a single Ta adatom on unpassivated Ti-terminated TiN(111) (non-reacted adsorption configuration) was studied in RPBE (remark: the same calculation in r2SCAN+rVV10 missed its lab check; the program warned about an electronic state; the slab's magnetism may be an artefact), where its single-atom adsorption strength relative to the gas-phase atom (higher = more strongly bound) equals 5.53 eV.
a single Ir adatom on Si(100)-(2×1), with one NH2 and one H on each dimer, and every NH2 on the same side of the row (allowing chemical reaction with the surface) was studied in HSE06+D3(BJ)//r2SCAN+rVV10 (remark: the same calculation in r2SCAN+rVV10 missed its lab check; an atom lies within the surface; it reacts with the surface, and a lower structure may well be missing), where its single-atom adsorption strength relative to the gas-phase atom (higher = more strongly bound) equals 5.70 eV.
an isolated Ag adatom on clean β-Si3N4(0001) (non-reacted adsorption configuration) was studied in PBEsol (remark: the same calculation in r2SCAN+rVV10 missed its lab check; the surface is metastable, as it has a lower form), where its single-atom adsorption strength relative to the gas-phase atom (higher = more strongly bound) equals 2.42 eV.
a single Cu adatom on α-cristobalite SiO2(101) with 4.9 Si-CH3 per nm² (unreacted with the surface) was studied in PBEsol (remark: the same calculation in r2SCAN+rVV10 missed its lab check), where its single-atom adsorption strength relative to the gas-phase atom (higher = more strongly bound) equals 0.35 eV.
an individual Pt adatom on a bare (100)-oriented cubic TaN substrate with structural distortion (non-reacted adsorption configuration) was studied in r2SCAN+rVV10 (remark: this method missed its lab check; the program warned about an electronic state; the slab's magnetism may be an artefact; a soft, vacancy-free slab, unlike the real crystal), where its single-atom adsorption strength relative to the gas-phase atom (higher = more strongly bound) equals 5.03 eV.
Within HSE06+D3(BJ)//r2SCAN+rVV10, a single Sn adatom on hydroxylated α-Al2O3(0001), with 15.3 bridging OH per nm² (non-reacted adsorption configuration) (remark: the same calculation in r2SCAN+rVV10 missed its lab check) is found to have a single-atom adsorption strength relative to the gas-phase atom (higher = more strongly bound) of 1.43 eV.
a single Rh adatom on one-layer MoS2 (non-reacted adsorption configuration) was studied in r2SCAN+rVV10 (remark: this method missed its lab check), where its single-atom adsorption strength relative to the gas-phase atom (higher = more strongly bound) equals 2.98 eV.
Within HSE06+D3(BJ)//r2SCAN+rVV10, Sb/AlN(10-10) (single adatom, bare surface) (non-reacted adsorption configuration) (remark: the same calculation in r2SCAN+rVV10 missed its lab check) is found to have a single-atom adsorption strength relative to the gas-phase atom (higher = more strongly bound) of 2.54 eV.
a single In adatom on monolayer h-BN (non-reacted adsorption configuration) was studied in HSE06+D3(BJ)//r2SCAN+rVV10 (remark: the same calculation in r2SCAN+rVV10 missed its lab check), where its single-atom adsorption strength relative to the gas-phase atom (higher = more strongly bound) equals 0.42 eV.
a lone Al adatom on the bare (001) facet of tetragonal W2N (isotypic with β-Mo2N) (non-reacted adsorption configuration) was studied in r2SCAN+rVV10 (remark: this method missed its lab check; the slab's magnetism may be an artefact; the surface is metastable, as it has a lower form), where its single-atom adsorption strength relative to the gas-phase atom (higher = more strongly bound) equals 4.51 eV.
Within PBEsol, a Pd adatom on Ru(0001) (non-reacted adsorption configuration) (remark: the same calculation in r2SCAN+rVV10 missed its lab check) is found to have a single-atom adsorption strength relative to the gas-phase atom (higher = more strongly bound) of 4.11 eV.